{"formula": "Sr15LaBi12Br4", "sg": "I4/mmm", "xc": "r2SCAN+rVV10", "rigidity modulus [GPa]": 11, "E-modulus [GPa]": 30}
{"formula": "As1 Cd2 I1", "sg": "No. 122", "xc": "r2SCAN+rVV10", "rigidity modulus [GPa]": 10, "E-modulus [GPa]": 27}
{"formula": "Ca1 Hf2 Sn4", "sg": "No. 139", "xc": "r2SCAN", "rigidity modulus [GPa]": 22, "E-modulus [GPa]": 59}
{"formula": "Ba2 Nb4 O9 Ti1", "sg": "No. 123", "xc": "r2SCAN", "rigidity modulus [GPa]": 117, "E-modulus [GPa]": 293}
{"formula": "PdP3", "sg": "Im-3", "xc": "r2SCAN", "rigidity modulus [GPa]": 59, "E-modulus [GPa]": 152}
{"formula": "bixbyite-type Fe2O3", "xc": "r2SCAN+U", "rigidity modulus [GPa]": 83, "E-modulus [GPa]": 219, "expt.": "Fe2O3 (hematite, R-3c): Young's modulus = 200 GPa (approximate); Fe2O3 (trigonal, R-3c): shear modulus = 93 GPa (293 K, polycrystal average from single-crystal data)"}
{"formula": "ordered Sn0.5Si0.5O2", "sg": "No. 63", "xc": "r2SCAN", "rigidity modulus [GPa]": 73, "E-modulus [GPa]": 181}
{"formula": "Ba3In2Ge4", "sg": "P31m", "xc": "r2SCAN", "rigidity modulus [GPa]": 29, "E-modulus [GPa]": 72}
{"formula": "Pr1 Rb1 Se4", "sg": "No. 125", "xc": "r2SCAN+rVV10", "rigidity modulus [GPa]": 21, "E-modulus [GPa]": 54}
{"formula": "As1 Lu1 Te1 Y1", "sg": "No. 160", "xc": "r2SCAN+rVV10", "rigidity modulus [GPa]": 50, "E-modulus [GPa]": 123}
{"formula": "Li1 Nb1 Te2", "sg": "No. 194", "xc": "r2SCAN", "rigidity modulus [GPa]": 35, "E-modulus [GPa]": 86}
{"formula": "Ca2 K1 O16 Rb1 Re2 W2", "sg": "No. 3", "xc": "r2SCAN", "rigidity modulus [GPa]": 22, "E-modulus [GPa]": 57}
{"formula": "Au1 O2 Sc1", "sg": "No. 166", "xc": "r2SCAN+rVV10", "rigidity modulus [GPa]": 43, "E-modulus [GPa]": 118}
{"formula": "As1 Au2 Sb1 Te2", "sg": "No. 4", "xc": "r2SCAN+rVV10", "rigidity modulus [GPa]": 18, "E-modulus [GPa]": 47}
{"formula": "As1 F1 S1", "sg": "No. 19", "xc": "r2SCAN+rVV10", "rigidity modulus [GPa]": 12, "E-modulus [GPa]": 30}
{"formula": "As10 P2 Ru4 Th1", "sg": "No. 12", "xc": "PBEsol", "rigidity modulus [GPa]": 97, "E-modulus [GPa]": 239}